Calculated properties

We ran DFT (r2SCAN) on Nb2TiZn [P4mm, tetragonal] and found that its quadrupole coupling size (Zn) is 10.1 MHz and its highest NQR line (Zn) is 3.02 MHz.
When Au4Cu4Zn [I4/mmm, tetragonal] is calculated with DFT (r2SCAN), the quadrupole coupling size (Zn) is 10.5 MHz and the highest NQR line (Zn) is 3.15 MHz.
When RbErZnS3 [Cmcm] is calculated with r2SCAN+rVV10, the quadrupole coupling size (Zn) is 13.4 MHz and the highest NQR line (Zn) is 4.01 MHz.
We ran DFT (r2SCAN) on BaCrMg2N4 [Pmn2_1, orthorhombic] and found that its quadrupole coupling size (Mg) is 7.32 MHz, its highest NQR line (Mg) is 2.03 MHz, its field gradient Vzz (Cr) is -4.28 ×10²¹ V/m², its field gradient's asymmetry (Cr) is 0.31, its quadrupole coupling size (Cr) is 15.5 MHz and its highest NQR line (Cr) is 7.89 MHz.
When CuMgO7P2 [P-1, triclinic] is calculated with r2SCAN+U, the quadrupole coupling size (Mg) is 5.95 MHz and the highest NQR line (Mg) is 1.72 MHz.
When Bi2Br2Cd3 [P-1, triclinic] is calculated with r2SCAN+rVV10, the quadrupole coupling size (Br) is 143 MHz and the highest NQR line (Br) is 73.9 MHz.
We ran r2SCAN+U on LuCoO2 [R-3m] and found that its quadrupole coupling size (Co) is 56.1 MHz, its highest NQR line (Co) is 12.0 MHz, its field gradient Vzz (O) is 3.03 ×10²¹ V/m², its field gradient's asymmetry (O) is 0.01, its quadrupole coupling size (O) is 1.87 MHz and its highest NQR line (O) is 0.562 MHz.
When RbKZnSn [P21/m] is calculated with DFT (r2SCAN), the quadrupole coupling size (K) is 1.04 MHz, the highest NQR line (K) is 0.565 MHz, the field gradient Vzz (Zn) is -12.9 ×10²¹ V/m², the field gradient's asymmetry (Zn) is 0.27, the quadrupole coupling size (Zn) is 38.2 MHz and the highest NQR line (Zn) is 11.3 MHz.
When K4Al3Si3O12Cl [P-43n] is calculated with DFT (r2SCAN), the quadrupole coupling size (Al) is 1.15 MHz, the highest NQR line (Al) is 0.344 MHz, the field gradient Vzz (Si) is 0.20 ×10²¹ V/m², the field gradient's asymmetry (Si) is 0.00, the field gradient Vzz (O) is 6.66 ×10²¹ V/m² and the field gradient's asymmetry (O) is 0.09.
When Ag2CdGeS4 [I-42m, tetragonal] is calculated with DFT (r2SCAN), the quadrupole coupling size (Ge) is 0.199 MHz, the highest NQR line (Ge) is 0.033 MHz, the field gradient Vzz (S) is 13.1 ×10²¹ V/m², the field gradient's asymmetry (S) is 0.42, the quadrupole coupling size (S) is 22.0 MHz and the highest NQR line (S) is 11.3 MHz.
When Ge3La2Pd6 [P-62m, hexagonal] is calculated with DFT (r2SCAN), the quadrupole coupling size (Ge) is 8.75 MHz and the highest NQR line (Ge) is 1.45 MHz.
We ran r2SCAN+U on As2MgNiO7 [P2_1/c, monoclinic] and found that its quadrupole coupling size (Ni) is 26.9 MHz and its highest NQR line (Ni) is 13.7 MHz.
When CrZrF6 [I4/mmm] is calculated with r2SCAN+U, the quadrupole coupling size (Zr) is 30.9 MHz and the highest NQR line (Zr) is 9.26 MHz.
When C4H10I3NZr [P-1, triclinic] is calculated with r2SCAN+rVV10, the quadrupole coupling size (Zr) is 44.6 MHz and the highest NQR line (Zr) is 12.4 MHz.
When Co2In2O7 [I4_1/amd, tetragonal] is calculated with r2SCAN+U, the quadrupole coupling size (In) is 229 MHz and the highest NQR line (In) is 37.9 MHz.
When MnPdZn2 [I4/mmm, tetragonal] is calculated with DFT (r2SCAN), the quadrupole coupling size (Pd) is 46.9 MHz, the highest NQR line (Pd) is 13.7 MHz, the field gradient Vzz (Zn) is -2.65 ×10²¹ V/m², the field gradient's asymmetry (Zn) is 0.27, the quadrupole coupling size (Zn) is 7.81 MHz and the highest NQR line (Zn) is 2.31 MHz.